Task: estimate the DFT-LDA result for a neutral Sr vacancy in SrGeSe3 in C2/m (30-atom cell, from the pure elements) (remark: doubtful: it includes the strain energy of another functional's geometry).
Answer: energy of formation 5.88 eV

Q: What does r2SCAN meta-GGA give for the neutral V_La defect in La2IrNi4Sb3 (lanthanum iridium nickel antimonide) in P-4m2 (30-site supercell, all Δμ = 0 relative to the elemental phases)?
A: The energy of formation is 4.30 eV.

Q: What does r2SCAN meta-GGA give for the neutral V_Mg defect (site 1 of 2) in ordered Mg0.5Hg0.25Zn0.25Te in Pm (32-site supercell, all Δμ = 0 relative to the elemental phases)?
A: The energy of formation is 3.97 eV.

Task: estimate the PET-OMat-S (machine-learned potential) result for the neutral V_Sc defect in intermetallic ScPt2Zn in I4/mmm (32-site supercell, all Δμ = 0 relative to the elemental phases).
Answer: energy of formation 3.36 eV

Q: What does PET-OMAD-S (machine-learned potential) give for a neutral Zr vacancy in Zr2TaNbTe8 in P-3m1 (36-atom cell, from the pure elements) (remark: doubtful: it includes the strain energy of another functional's geometry)?
A: The energy of formation is 4.53 eV.

Q: What does r2SCAN meta-GGA give for a neutral Zn vacancy (site 1 of 4) in HgZn2SSe2 in Pm (24-atom cell, from the pure elements)?
A: The energy of formation is 3.45 eV.

Task: estimate the HSE06 hybrid DFT result for the neutral V_Ir defect (site 1 of 3) in La2Ir4CuSi3 (lanthanum iridium copper silicide) in P-4m2 (30-site supercell, all Δμ = 0 relative to the elemental phases) (remark: doubtful: it includes the strain energy of another functional's geometry).
Answer: energy of formation 3.21 eV

Task: estimate the MACE-MPA-0 (machine-learned potential) result for the neutral C_i defect in intermetallic Mg3ZrPt2 in Pmc21 (24-site supercell, all Δμ = 0 relative to the elemental phases).
Answer: energy of formation 1.10 eV

Task: estimate the rMS-RPBEl result for a neutral S vacancy (site 7 of 8) in SnNb2MoS8 in P3m1 (36-atom cell, from the pure elements) (remark: doubtful: it includes the strain energy of another functional's geometry).
Answer: energy of formation 2.77 eV

Task: estimate the HSE06+D3(BJ) result for the neutral v_Pt defect in VPtS4 (vanadium platinum sulfide) in C2/m (36-site supercell, all Δμ = 0 relative to the elemental phases) (remark: doubtful: it includes the strain energy of another functional's geometry).
Answer: energy of formation 3.95 eV

Q: What does DFT (PBEsol) give for a neutral Bi-on-Ca antisite (site 2 of 2) in Ca8BiSb5 in I-4 (28-atom cell, from the pure elements)?
A: The energy of formation is 1.62 eV.

Task: estimate the BEEF-vdW result for the neutral V_Se defect (site 1 of 5) in ordered Hf0.2Zr0.8Se2 in C2/m (30-site supercell, all Δμ = 0 relative to the elemental phases).
Answer: energy of formation 2.96 eV